We ran PET-OMat, on slabs that it relaxed and DFT didn't on 1T-LiTiS2 [P-3m1] (face: (0 0 1)) and found that its area-weighted surface energy ⟨γ⟩ from the Wulff construction (MLIP-relaxed slabs, no DFT relaxation) is 0.47 J/m^2, its fraction of the equilibrium crystal shape covered by its dominant {hkl} family, from slabs relaxed only with a machine-learning potential is 45 %, its flatness of the Wulff construction from ML-relaxed slabs without DFT relaxation is 1.05, its elongation ratio of the Wulff construction (ML-potential-relaxed slabs, no DFT relaxation) is 1, its Wulff shape sphericity from slabs relaxed only with a machine-learned potential is 0.90 and its percentage of {001} faces in the equilibrium morphology by area, from slabs optimized solely with a machine-learning force field is 0.0 %.
When WCaO4 [I4_1/a] is calculated with PET-OMat, on slabs that it relaxed and DFT didn't, the area-weighted surface energy ⟨γ⟩ from the Wulff construction (MLIP-relaxed slabs, no DFT relaxation) is 0.50 J/m^2, the fraction of the equilibrium crystal shape covered by its dominant {hkl} family, from slabs relaxed only with a machine-learning potential is 31 %, the flatness of the Wulff construction from ML-relaxed slabs without DFT relaxation is 1.29, the elongation ratio of the Wulff construction (ML-potential-relaxed slabs, no DFT relaxation) is 1 and the Wulff shape sphericity from slabs relaxed only with a machine-learned potential is 0.94.
When Al2MgS4 [I-4] is calculated with PET-OMat, on slabs that it relaxed and DFT didn't, the area-weighted surface energy ⟨γ⟩ from the Wulff construction (MLIP-relaxed slabs, no DFT relaxation) is 0.59 J/m^2, the fraction of the equilibrium crystal shape covered by its dominant {hkl} family, from slabs relaxed only with a machine-learning potential is 57 %, the flatness of the Wulff construction from ML-relaxed slabs without DFT relaxation is 1, the elongation ratio of the Wulff construction (ML-potential-relaxed slabs, no DFT relaxation) is 1.16 and the Wulff shape sphericity from slabs relaxed only with a machine-learned potential is 0.94.
When Ta2N3F [C2/m] is calculated with PET-OMat, on slabs that it relaxed and DFT didn't, the area-weighted surface energy ⟨γ⟩ from the Wulff construction (MLIP-relaxed slabs, no DFT relaxation) is 0.51 J/m^2, the fraction of the equilibrium crystal shape covered by its dominant {hkl} family, from slabs relaxed only with a machine-learning potential is 58 %, the flatness of the Wulff construction from ML-relaxed slabs without DFT relaxation is 2.24, the elongation ratio of the Wulff construction (ML-potential-relaxed slabs, no DFT relaxation) is 1.46 and the Wulff shape sphericity from slabs relaxed only with a machine-learned potential is 0.73.
We ran PET-OMat, on slabs that it relaxed and DFT didn't on KSbB2O6 [R-3] and found that its area-weighted surface energy ⟨γ⟩ from the Wulff construction (MLIP-relaxed slabs, no DFT relaxation) is 0.52 J/m^2, its fraction of the equilibrium crystal shape covered by its dominant {hkl} family, from slabs relaxed only with a machine-learning potential is 61 %, its flatness of the Wulff construction from ML-relaxed slabs without DFT relaxation is 1.53, its elongation ratio of the Wulff construction (ML-potential-relaxed slabs, no DFT relaxation) is 1 and its Wulff shape sphericity from slabs relaxed only with a machine-learned potential is 0.84.
We ran PET-OMat, on slabs that it relaxed and DFT didn't on Li2ZrN2 [P-3m1] and found that its area-weighted surface energy ⟨γ⟩ from the Wulff construction (MLIP-relaxed slabs, no DFT relaxation) is 0.68 J/m^2, its fraction of the equilibrium crystal shape covered by its dominant {hkl} family, from slabs relaxed only with a machine-learning potential is 53 %, its flatness of the Wulff construction from ML-relaxed slabs without DFT relaxation is 2.19, its elongation ratio of the Wulff construction (ML-potential-relaxed slabs, no DFT relaxation) is 1 and its Wulff shape sphericity from slabs relaxed only with a machine-learned potential is 0.76.
When Al2EuGe2 [P-3m1] (face: (0 0 1)) is calculated with PET-OMat, on slabs that it relaxed and DFT didn't, the area-weighted surface energy ⟨γ⟩ from the Wulff construction (MLIP-relaxed slabs, no DFT relaxation) is 0.62 J/m^2, the fraction of the equilibrium crystal shape covered by its dominant {hkl} family, from slabs relaxed only with a machine-learning potential is 83 %, the flatness of the Wulff construction from ML-relaxed slabs without DFT relaxation is 1, the elongation ratio of the Wulff construction (ML-potential-relaxed slabs, no DFT relaxation) is 1.15, the Wulff shape sphericity from slabs relaxed only with a machine-learned potential is 0.86 and the percentage of {001} faces in the equilibrium morphology by area, from slabs optimized solely with a machine-learning force field is 8 %.
When ZnSrOS [P6_3mc] is calculated with PET-OMat, on slabs that it relaxed and DFT didn't, the area-weighted surface energy ⟨γ⟩ from the Wulff construction (MLIP-relaxed slabs, no DFT relaxation) is 0.59 J/m^2, the fraction of the equilibrium crystal shape covered by its dominant {hkl} family, from slabs relaxed only with a machine-learning potential is 58 %, the flatness of the Wulff construction from ML-relaxed slabs without DFT relaxation is 1, the elongation ratio of the Wulff construction (ML-potential-relaxed slabs, no DFT relaxation) is 2.46 and the Wulff shape sphericity from slabs relaxed only with a machine-learned potential is 0.85.